the Ar + Hg system (two neutral atoms in free space) (lowest electronic state found, head-on collision, by centre-of-mass energy) was studied in scalar-relativistic ωB97M-V (remark: not checked against measurements), where its distance of closest approach (at 1000 eV) equals 0.625 Å and its distance of closest approach (at 3000 eV) equals 0.438 Å.
Within r2SCAN+rVV10, a gain peak (mostly the rock of CH3 bonded to N; the lower in wavenumber of 2 such) in the infrared difference spectrum (after less before, reacting groups only, field normal to the surface, 20 cm-1 line width) of the step SiMe3(NMe2) → SiMe3* + NMe2* on clean Si(100)-p(2×2) with buckled dimers (1.2 nm² cell) (remark: not checked against measurements; this method's intensities are noisy on Si and Ge, and weak ones by twofold or more; the product may have lower forms) is found to have an infrared intensity gained (per cell, as that of one line of the same height) of 1.9 km/mol.
Within ωB97X-D3(BJ), gaseous NCO⁺ (triplet, cation of: the neutral radical of the isocyanato ligand) is found to have a harmonic wavenumber (mode 1 of 4 in ascending order) of 446 cm-1, a harmonic wavenumber (mode 2 of 4 in ascending order) of 447 cm-1, a harmonic wavenumber (mode 3 of 4 in ascending order) of 966 cm-1 and a harmonic wavenumber (mode 4 of 4 in ascending order) of 2152 cm-1.
Within scalar-relativistic r2SCAN, an isolated Fe⁰–Fe⁰ atom pair (lowest electronic state found, head-on collision, by centre-of-mass energy) (remark: not checked against measurements) is found to have a distance of closest approach (at 1 eV) of 1.579 Å, a distance of closest approach (at 3 eV) of 1.462 Å, a distance of closest approach (at 10 eV) of 1.292 Å, a distance of closest approach (at 30 eV) of 1.105 Å, a distance of closest approach (at 100 eV) of 0.897 Å and a distance of closest approach (at 300 eV) of 0.701 Å.
the dissociation of adsorbed Ni(CH2CHCH2)(CH2CCH2) into adsorbed Ni(CH2CHCH2) and CH2CCH2 on the Si-terminated NiSi2(111) surface was studied in harmonic transition-state theory on optB88-vdW//rev-vdW-DF2 (remark: the same calculation in rev-vdW-DF2 missed its lab check on barriers), where its log10 of the forward rate constant in s⁻¹ (200 °C) equals 6.0, its log10 of the forward rate constant in s⁻¹ (300 °C) equals 7.2, its log10 of the forward rate constant in s⁻¹ (400 °C) equals 8.1 and its log10 of the backward rate constant in s⁻¹ (300 °C, per site at unit coverages) equals 3.1.
Within PBEsol, a substitutional Si impurity in cubic Rh (#225) (remark: this method missed its lab check) is found to have a relaxation volume of -1.5 Å³, a slope of the formation energy with tensile biaxial strain in the (111) plane of 40 meV/% and a slope of the formation energy with tensile strain under uniaxial stress along [100] of 11 meV/%.
The initial uptake of MoCl5 after the inhibitor pyrrole (100 Pa; a layer with a one-molecule gap in each cell wherever it stays) on bare W(110) versus amorphous Si3N4 with 4.3 NH2 and 4.3 NH per nm² (precursor at 10 Pa) was studied in transition-state theory on rev-vdW-DF2//r2SCAN+rVV10 (no better than guessing on published processes) (remark: this method missed its lab check on sticking probabilities; first steps on ideal surfaces, not a film's selectivity; one patch of a glass that a learned potential made; the slab has a lower form; this approach missed its lab check on selectivity; uptake on Si3N4 is rough; uptake on W(110) is rough), where its log10 of the uptake rate on W(110) over that on Si3N4 (250 °C) equals 0.0 and its log10 of the uptake rate on W(110) over that on Si3N4 (400 °C) equals 0.5.
Within B2GP-PLYP-D3(BJ)//ωB97X-D3(BJ), the dissociative (e,2e) reaction of gas-phase CH3OO leading to atomic O and rearranged OCH3⁺ (parent molecule: methylperoxyl radical) (remark: not checked against measurements) is found to have a thermochemical threshold energy at 0 K of 9.62 eV.